First-principles data

bare rutile TiO2(110), ordered monolayer of the phosphonic acid C11H25O4P (R-PO(OH)2 → RPO3H* + H*, R = 11-hydroxyundecyl, H* on a surface anion), 5.23 molecules per nm², 2 per cell by r2SCAN+rVV10 on rev-vdW-DF2 geometries (remark: this kind of calculation missed its lab check; sensitive to the slab's thickness; such changes were mostly too negative; not every molecule is bonded to the surface; protons moved, so the layer isn't quite the equation's product) => surface-dipole contribution to the work function change on coating (vacuum-level step, no band bending) -0.22 eV
adsorbate-free Ni(111) surface, ordered monolayer of the phosphonic acid C18H39O3P (R-PO(OH)2 → RPO3H* + ½ H2, R = octadecyl), 3.21 molecules/nm², 1 per cell by r2SCAN+rVV10 on rev-vdW-DF2 geometries (remark: this kind of calculation missed its lab check; such changes were mostly too negative) => WF shift vs. uncoated substrate -0.90 eV
bare wurtzite ZnO(10-10), ordered monolayer of the sulfonic acid C4H10O3S (R-SO3H → RSO3* + H*, R = butyl, H* on a surface anion), 3.98 molecules per nm², 2 per cell by BEEF-vdW on rev-vdW-DF2 geometries (remark: this kind of calculation missed its lab check; such changes were mostly too negative) => surface-dipole contribution to the work function change on coating (vacuum-level step, no band bending) -0.52 eV
adsorbate-free TiN(100), ordered monolayer of the carboxylic acid C7HF5O2 (R-COOH → RCOO* + ½ H2, R = pentafluorophenyl), 3.2 molecules/nm², 2 per cell by rev-vdW-DF2 (remark: this kind of calculation missed its lab check; such changes were mostly too negative) => WF shift vs. uncoated substrate 1.28 eV
bare Al(111), ordered monolayer of the alcohol C12H26O (R-OH → RO* + ½ H2, R = dodecyl), 4.84 molecules per nm², 1 per cell by r2SCAN+rVV10 on rev-vdW-DF2 geometries (remark: this kind of calculation missed its lab check; such changes were mostly too negative; a thicker slab binds a little more weakly) => WF shift vs. uncoated substrate -2.37 eV
adsorbate-free AlN(10-10), ordered monolayer of the amine C4H11N (R-NH2 → RNH2*, R = butyl), 3.24 molecules/nm², 1 per cell by optB88-vdW on rev-vdW-DF2 geometries (remark: this kind of calculation missed its lab check; such changes were mostly too negative; protons moved, so the layer isn't quite the equation's product) => surface-dipole contribution to the work function change on coating (vacuum-level step, no band bending) -0.29 eV
bare Cu(100), ordered monolayer of the thiol C7H8S (R-SH → RS* + ½ H2, R = benzyl), 5.26 molecules per nm², 2 per cell by optB88-vdW on rev-vdW-DF2 geometries (remark: this kind of calculation missed its lab check; without the metal adatoms that real thiolates bind; such changes were mostly too negative; noisy by about 0.05 eV) => WF shift vs. uncoated substrate -1.19 eV
bare monoclinic ZrO2(-111), ordered monolayer of C6H6O (R-OH → RO* + H*, R = phenyl, H* on a surface anion), 4.51 molecules per nm², 2 per cell by r2SCAN+rVV10 on rev-vdW-DF2 geometries (remark: this kind of calculation missed its lab check; such changes were mostly too negative) => surface-dipole contribution to the work function change on coating (vacuum-level step, no band bending) -0.40 eV